Simulation summary

With EV93, we obtain for a neutral B-on-N antisite in NaSr4B3N6 (Im-3m) (28-atom cell) a total spin magnetic moment of the cell of 2 μB and a highest spin moment of any atom of 0.474 μB.
With r2SCAN-L, we obtain for Sr-site K (4-fold site) in Sr₂CuInO₃S (P4/nmm, #129) (1 out of 8) (remark: doubtful) a total spin magnetic moment of the cell of 0.219 μB and a highest spin moment of any atom of 0.030 μB.
Calculations on a neutral Ni antisite on the Nb site (site 2 of 2) in Nb₃Ni₅Sb₅ (C2, #5) (26-atom simulation cell) with PBEsol+SOC (remark: doubtful) yield a total spin magnetic moment of the cell of 0.928 μB.
With DFT (r2SCAN), we obtain for a neutral H interstitial in SrTeO4 (I41/a) (24-atom cell) a total spin magnetic moment of the cell of 1 μB and a highest spin moment of any atom of 0.196 μB.
Calculations on Tl-site Pb (site 1 of 2) in RbScTl₂I₆ (R3, #146) (1 out of 6) with MS0 (remark: doubtful) yield a total spin magnetic moment of the cell of 1.004 μB.
Calculations on Mg-site Sc in MgNbOsGa (F-43m, #216) (1 out of 8) with r2SCAN+rVV10 (remark: doubtful: the moment doesn't fit the electron count, so bands are partly filled on this k-mesh) yield a total spin magnetic moment of the cell of 0.693 μB and a highest spin moment of any atom of 0.211 μB.
Calculations on Sr-site K (site 3 of 3) in δ-SrSiO₃ (1 out of 6) with DFT-PBEsol yield a total spin magnetic moment of the cell of 1 μB and a highest spin moment of any atom of 0.171 μB.
With hybrid DFT (HSE06), we obtain for Mo-site Mn (site 4 of 4) in Mo₃RuN₄ (P-6m2, #187) (16.7% Mn doping) a total spin magnetic moment of the cell of 2.32 μB and a highest spin moment of any atom of 3.895 μB.
With DFT-PBEsol, we obtain for Cu-site Co in CaCu₂SiS₄ (I-42m, #121) (1 out of 8) a total spin magnetic moment of the cell of 2 μB and a highest spin moment of any atom of 1.543 μB.
With r2SCAN+rVV10, we obtain for a neutral O vacancy (site 1 of 2) in monoclinic Pb₂CoTeO₆ (C2/m, #12) (30-atom simulation cell) a total spin magnetic moment of the cell of 9 μB and a highest spin moment of any atom of 2.611 μB.
With r2SCAN+D3(BJ)-ATM, we obtain for Cu substituting for Cd in Mg2CdZnS4 (I-42m) (1 in 4) a total spin magnetic moment of the cell of 1 μB and a highest spin moment of any atom of 0.454 μB.
With r2SCAN+rVV10, we obtain for a neutral Sb self-interstitial in LiMnSb (P4/nmm, #129) (24-atom simulation cell) (remark: doubtful: the moment doesn't fit the electron count, so bands are partly filled on this k-mesh) a total spin magnetic moment of the cell of 0.542 μB and a highest spin moment of any atom of 4.236 μB.
Calculations on a neutral Pb vacancy (site 3 of 3) in Pb4SeTe3 (Pmmm) (32-atom cell) with vdW-DF2 (remark: doubtful: the moment doesn't fit the electron count, so bands are partly filled on this k-mesh) yield a total spin magnetic moment of the cell of 0.992 μB and a highest spin moment of any atom of 0.111 μB.
Calculations on Ga-site Cd (site 2 of 2) in Ga₂AlB₂As₅ (R3m, #160) (1 out of 6) with r2SCAN+D3(BJ) (remark: doubtful) yield a total spin magnetic moment of the cell of 0.000 μB and a highest spin moment of any atom of 0.000 μB.
With AK13, we obtain for S substituting for O in CdCoC2O6 (R-3) (1 in 24) a total spin magnetic moment of the cell of 12 μB and a highest spin moment of any atom of 2.758 μB.
With DFT (LDA), we obtain for a neutral Cu interstitial defect in YSO (Cmce, #64) (36-atom simulation cell) (remark: doubtful) a total spin magnetic moment of the cell of 0.333 μB and a highest spin moment of any atom of 0.126 μB.
Calculations on S-site Bi in ordered Cs₁.₅K₀.₅S (P-4m2, #115) (1 out of 8) with r2SCAN+D4 yield a total spin magnetic moment of the cell of 1 μB and a highest spin moment of any atom of 0.634 μB.
With EV93, we obtain for a neutral H vacancy (site 1 of 2) in GeSH2 (Cm) (36-atom cell) a total spin magnetic moment of the cell of 0.999 μB and a highest spin moment of any atom of 0.263 μB.
Calculations on Si-site B in modified spinel Zn₂SiO₄ (1 out of 4) with hybrid DFT (HSE06) (remark: doubtful) yield a total spin magnetic moment of the cell of 0.000 μB and a highest spin moment of any atom of 0.179 μB.
Calculations on a neutral Ba vacancy (site 1 of 2) in Ba2RuAlO6 (R-3m) (40-atom cell) with DFT (r2SCAN) (remark: not the ground state; doubtful: two programs disagree under PBEsol) yield a total spin magnetic moment of the cell of 10 μB.
Calculations on O-site P in ReOCl₄ (I4, #79) (1 out of 5) with rVV10 yield a total spin magnetic moment of the cell of 4 μB and a highest spin moment of any atom of 0.369 μB.
With DFT (r2SCAN), we obtain for Rh-site Cu in HfRhNi₂ (P4/mmm, #123) (1 out of 8) (remark: doubtful: two programs disagree under PBEsol) a total spin magnetic moment of the cell of 3.23 μB.
Calculations on In-site Ti in InS (Pnnm, #58) (25% Ti doping) with DFT (r2SCAN) yield a total spin magnetic moment of the cell of 1 μB and a highest spin moment of any atom of 0.803 μB.
Calculations on Gd-site K in GdTaO₄ (P2/c, #13) (1 out of 4) with DFT-PBEsol yield a total spin magnetic moment of the cell of 19 μB and a highest spin moment of any atom of 6.783 μB.